When the (100) surface of Ga4Al2AsSb5 (C2) (12.8 Å film) is calculated with r²SCAN+D3(BJ)-ATM (remark: doubtful: it includes the strain energy of another functional's geometry), the surface energy σ is 0.72 J m-2.
When the AlGaInAs3(11-20) surface (P3m1, No. 156) (slab thickness = 6.2 Å) is calculated with GW (G₀W₀@r²SCAN), the computed E_gap is 1.41 eV.
When Zn4Cd2Mg2Te3Se5 (Pm, No. 6) is calculated with PET-OMat-S+D3(BJ) (machine-learned potential), the formation energy is -0.61 eV per atom.
We ran rMS-RPBEl on Ba3HfTiMnO9 (P3m1) and found that its formation energy is -2.80 eV per atom.
When the Ag8AuPt2(100) surface (C2/m, No. 12) (slab thickness = 7.0 Å) is calculated with r2SCAN, the work function φ is 4.96 eV.
We ran EAM (force field) on the NiPd2Pt2Fe5(110) surface (P4mm, No. 99) (slab thickness = 7.5 Å) and found that its surface energy σ is 2.09 J m-2.
We ran r²SCAN+rVV10 on an atomically thin sheet of Sn2Ge2S3Se5 (Pm, No. 6) (2-layer) and found that its energy of cleavage is 0.29 J m-2.
We ran r²SCAN+rVV10 on the Ni2Pt4Fe3(100) surface (C2/m, No. 12) (slab thickness = 3.9 Å) (remark: doubtful: the result may have an error that comes from the set-up or the analysis) and found that its largest on-site spin moment is 3.374 Bohr magnetons.